First-principles data

HSE06@PBE run on rhombohedral Na2HCl in R-3m, rhombohedral, +0.5% biaxial strain in the (10-10) plane finished: calculated direct band gap = 5.093 eV
GGA-PBE run on cubic Si3C5 in P-43m, cubic finished: V/N = 9 Å^3/atom
GGA-PBE run on monoclinic Sc7InN8 in C2/m, monoclinic, +2.25% uniaxial strain along [010] finished: cell parameter a = 10.12 Å, b-axis length = 4.641 Å, lattice parameter c = 9.041 Å, density ρ = 4.736 g cm⁻³, nearest-neighbor distance averaged over all atoms = 2.229 Å, minimum distance from Sc to its nearest neighbors = 2.189 Å
r²SCAN run on cubic AgNbO3 (silver niobium oxide) in Fd-3m, cubic finished: incompressibility = 134 GPa